(111)-oriented CoSi₂ with a bare surface ending in the atomic planes Si, Co, Si, surface Co atom (bonded to 7 Si, and to Cl of the adsorbate; 0.5 Å below the adsorbate-free surface's top heavy atom) beside reacted GeCl4 (split into Cl3Ge (on Co and Si) and Cl (on Co and Si)), areal coverage of 0.91 per square nanometer by r2SCAN ΔSCF on r2SCAN+rVV10 geometries (remark: its lab check passed, but had no case like this; other products may be lower) => Co 2p3/2 relative binding energy (substrate line set to zero) -0.23 eV, Co 2p3/2 initial-state shift vs. the substrate line -0.04 eV, final-state (screening) contribution to the Co 2p3/2 binding energy shift from the substrate line -0.19 eV
bare Co(0001), surface Co atom (bonded to H and 9 Co; level with the adsorbate-free surface's top heavy atom; one of 2 alike) beside reacted Si2H6 (split into H4Si2 (on Co) and 2 × H (on Co)), coverage 1.19 per nm² by RPBE ΔSCF on r2SCAN+rVV10 geometries (remark: its lab check passed, but had no case like this; other products may be lower; about the mean of a spin-split line) => Co 2p3/2 relative binding energy (substrate line set to zero) -0.15 eV